RhCa$_8$ [Fm$\bar{3}$m] was studied in r2SCAN, where its unit-cell parameter a equals 11.21 Å, its volumetric mass density equals 1.997 g/cm3, its average nearest-neighbor distance equals 3.021 Å and its minimum distance between any two atoms equals 2.752 Å.